formula & symmetry & theory & result \\
\hline
GaNiF6 & R-3, no. 148 & r2SCAN+U & u_rms,∥c(Ni, 298 K) 0.070 Å; r.m.s. amplitude of thermal vibration of Ni transverse to the c-axis at T = 298 K 0.071 Å; u_rms,∥c(Ga, 298 K) 0.071 Å; r.m.s. amplitude of thermal vibration of Ga transverse to the c-axis at T = 298 K 0.074 Å; u_rms,∥c(F, 298 K) 0.100 Å; r.m.s. amplitude of thermal vibration of F transverse to the c-axis at T = 298 K 0.097 Å \\
K4P2S6·4H2O & P21/c, no. 14 & r²SCAN & u_rms(P) along a at 298 K 0.126 Å; RMS atomic displacement (P, b axis, 298 K) 0.125 Å; u_rms,∥c(P, 298 K) 0.120 Å; u_rms(O) along a at 298 K 0.162 Å; RMS atomic displacement (O, b axis, 298 K) 0.190 Å; u_rms,∥c(O, 298 K) 0.159 Å \\
ZrBa2F8 & Pnma, no. 62 & r²SCAN & u_rms(Ba) along a at 298 K 0.103 Å; RMS atomic displacement (Ba, b axis, 298 K) 0.096 Å; u_rms,∥c(Ba, 298 K) 0.089 Å; u_rms(Zr) along a at 298 K 0.087 Å; RMS atomic displacement (Zr, b axis, 298 K) 0.078 Å; u_rms,∥c(Zr, 298 K) 0.076 Å \\
Ag2CdGeS4 & Pmn21 & r²SCAN & u_rms(Ag) along a at 298 K 0.206 Å; RMS atomic displacement (Ag, b axis, 298 K) 0.175 Å; u_rms,∥c(Ag, 298 K) 0.169 Å; u_rms(Cd) along a at 298 K 0.140 Å; RMS atomic displacement (Cd, b axis, 298 K) 0.151 Å; u_rms,∥c(Cd, 298 K) 0.146 Å \\
CoFeAs & P-62m, no. 189 & r²SCAN & u_rms,∥c(Fe, 298 K) 0.076 Å; r.m.s. amplitude of thermal vibration of Fe transverse to the c-axis at T = 298 K 0.094 Å; u_rms,∥c(Co, 298 K) 0.083 Å; r.m.s. amplitude of thermal vibration of Co transverse to the c-axis at T = 298 K 0.067 Å; u_rms,∥c(As, 298 K) 0.075 Å; r.m.s. amplitude of thermal vibration of As transverse to the c-axis at T = 298 K 0.070 Å \\
IrYSr3O6 & R-3c, no. 167 & r²SCAN & u_rms,∥c(Sr, 298 K) 0.076 Å; r.m.s. amplitude of thermal vibration of Sr transverse to the c-axis at T = 298 K 0.075 Å; u_rms,∥c(Y, 298 K) 0.058 Å; r.m.s. amplitude of thermal vibration of Y transverse to the c-axis at T = 298 K 0.066 Å; u_rms,∥c(Ir, 298 K) 0.051 Å; r.m.s. amplitude of thermal vibration of Ir transverse to the c-axis at T = 298 K 0.057 Å \\
MnBaP2S8 & P-3, no. 147 & r²SCAN & u_rms,∥c(S, 298 K) 0.117 Å; r.m.s. amplitude of thermal vibration of S transverse to the c-axis at T = 298 K 0.102 Å \\
BaMnRhO6 & P312 & r²SCAN & u_rms,∥c(Ba, 298 K) 0.077 Å; r.m.s. amplitude of thermal vibration of Ba transverse to the c-axis at T = 298 K 0.107 Å; u_rms,∥c(Mn, 298 K) 0.087 Å; r.m.s. amplitude of thermal vibration of Mn transverse to the c-axis at T = 298 K 0.068 Å; u_rms,∥c(Rh, 298 K) 0.083 Å; r.m.s. amplitude of thermal vibration of Rh transverse to the c-axis at T = 298 K 0.064 Å \\
SrMgCoP2O8 & P-1, no. 2 & r2SCAN+U & u_rms(O) along a at 298 K 0.093 Å; RMS atomic displacement (O, b axis, 298 K) 0.108 Å; u_rms,∥c(O, 298 K) 0.100 Å \\
MnGe2Se4 & R-3m, no. 166 & r2SCAN+rVV10 & u_rms,∥c(Mn, 298 K) 0.098 Å; r.m.s. amplitude of thermal vibration of Mn transverse to the c-axis at T = 298 K 0.097 Å; u_rms,∥c(Ge, 298 K) 0.126 Å; r.m.s. amplitude of thermal vibration of Ge transverse to the c-axis at T = 298 K 0.109 Å; u_rms,∥c(Se, 298 K) 0.110 Å; r.m.s. amplitude of thermal vibration of Se transverse to the c-axis at T = 298 K 0.102 Å \\
BaCaC2O6 & P321, no. 150 & r²SCAN & u_rms,∥c(O, 298 K) 0.130 Å; r.m.s. amplitude of thermal vibration of O transverse to the c-axis at T = 298 K 0.104 Å \\
FeLuO3 orthoferrite & - & r2SCAN+U & u_rms(O) along a at 298 K 0.072 Å; RMS atomic displacement (O, b axis, 298 K) 0.080 Å; u_rms,∥c(O, 298 K) 0.075 Å \\
BaB2S4 & P21/c & r²SCAN & u_rms(Ba) along a at 298 K 0.111 Å; RMS atomic displacement (Ba, b axis, 298 K) 0.109 Å; u_rms,∥c(Ba, 298 K) 0.118 Å; u_rms(B) along a at 298 K 0.098 Å; RMS atomic displacement (B, b axis, 298 K) 0.086 Å; u_rms,∥c(B, 298 K) 0.088 Å \\
Ba3Li2NaH9 & P-3m1, no. 164 & r²SCAN & u_rms,∥c(H, 298 K) 0.172 Å; r.m.s. amplitude of thermal vibration of H transverse to the c-axis at T = 298 K 0.171 Å \\
corundum-type Ta2Mg4O9 & - & r²SCAN & u_rms,∥c(Mg, 298 K) 0.076 Å; r.m.s. amplitude of thermal vibration of Mg transverse to the c-axis at T = 298 K 0.070 Å; u_rms,∥c(Ta, 298 K) 0.051 Å; r.m.s. amplitude of thermal vibration of Ta transverse to the c-axis at T = 298 K 0.058 Å; u_rms,∥c(O, 298 K) 0.074 Å; r.m.s. amplitude of thermal vibration of O transverse to the c-axis at T = 298 K 0.070 Å \\
Sr5BaS6 & C2/m, no. 12 & r2SCAN+rVV10 & u_rms(S) along a at 298 K 0.095 Å; RMS atomic displacement (S, b axis, 298 K) 0.095 Å; u_rms,∥c(S, 298 K) 0.095 Å \\
KNaAl2O9As2 & Pnma, no. 62 & r²SCAN & u_rms(K) along a at 298 K 0.129 Å; RMS atomic displacement (K, b axis, 298 K) 0.169 Å; u_rms,∥c(K, 298 K) 0.119 Å; u_rms(Na) along a at 298 K 0.171 Å; RMS atomic displacement (Na, b axis, 298 K) 0.174 Å; u_rms,∥c(Na, 298 K) 0.123 Å \\
RuTiBiO6 & P312, no. 149 & r²SCAN & u_rms,∥c(Bi, 298 K) 0.085 Å; r.m.s. amplitude of thermal vibration of Bi transverse to the c-axis at T = 298 K 0.091 Å; u_rms,∥c(Ti, 298 K) 0.095 Å; r.m.s. amplitude of thermal vibration of Ti transverse to the c-axis at T = 298 K 0.072 Å; u_rms,∥c(Ru, 298 K) 0.074 Å; r.m.s. amplitude of thermal vibration of Ru transverse to the c-axis at T = 298 K 0.060 Å \\
SnZn2Se4 & I-4, no. 82 & r2SCAN+rVV10 & u_rms,∥c(Zn, 298 K) 0.117 Å; r.m.s. amplitude of thermal vibration of Zn transverse to the c-axis at T = 298 K 0.119 Å; u_rms,∥c(Sn, 298 K) 0.102 Å; r.m.s. amplitude of thermal vibration of Sn transverse to the c-axis at T = 298 K 0.098 Å; u_rms,∥c(Se, 298 K) 0.103 Å; r.m.s. amplitude of thermal vibration of Se transverse to the c-axis at T = 298 K 0.107 Å \\
VInMgO4 & P4122, no. 91 & r2SCAN+U & u_rms,∥c(O, 298 K) 0.075 Å; r.m.s. amplitude of thermal vibration of O transverse to the c-axis at T = 298 K 0.073 Å \\
CdYCsSe3 & Cmcm, no. 63 & r2SCAN+rVV10 & u_rms(Cs) along a at 298 K 0.143 Å; RMS atomic displacement (Cs, b axis, 298 K) 0.132 Å; u_rms,∥c(Cs, 298 K) 0.186 Å; u_rms(Y) along a at 298 K 0.092 Å; RMS atomic displacement (Y, b axis, 298 K) 0.125 Å; u_rms,∥c(Y, 298 K) 0.094 Å \\
LiGeTaO5 & P21/c & r²SCAN & u_rms(Li) along a at 298 K 0.144 Å; RMS atomic displacement (Li, b axis, 298 K) 0.093 Å; u_rms,∥c(Li, 298 K) 0.145 Å; u_rms(Ge) along a at 298 K 0.070 Å; RMS atomic displacement (Ge, b axis, 298 K) 0.061 Å; u_rms,∥c(Ge, 298 K) 0.077 Å \\
chalcopyrite ZnSiP2 & I-42d & r²SCAN & u_rms,∥c(Zn, 298 K) 0.093 Å; r.m.s. amplitude of thermal vibration of Zn transverse to the c-axis at T = 298 K 0.090 Å; u_rms,∥c(Si, 298 K) 0.074 Å; r.m.s. amplitude of thermal vibration of Si transverse to the c-axis at T = 298 K 0.076 Å; u_rms,∥c(P, 298 K) 0.077 Å; r.m.s. amplitude of thermal vibration of P transverse to the c-axis at T = 298 K 0.076 Å \\
ZnCaOS & Pnma, no. 62 & r²SCAN & u_rms(O) along a at 298 K 0.089 Å; RMS atomic displacement (O, b axis, 298 K) 0.093 Å; u_rms,∥c(O, 298 K) 0.087 Å; u_rms(S) along a at 298 K 0.087 Å; RMS atomic displacement (S, b axis, 298 K) 0.084 Å; u_rms,∥c(S, 298 K) 0.093 Å \\